{"compound": "Zr₆Si", "space_group": "Cmme, orthorhombic", "method": "r²SCAN", "formation enthalpy [eV/atom]": -0.28}